CaSiN2 [P4/nmm, #129]
functional: SCAN
calculated electronic band gap: 0.98 eV
expt.: CaSiN2 (orthorhombic, Pbca): optical gap = 4.16 eV (approximate value, diffuse reflection spectrum)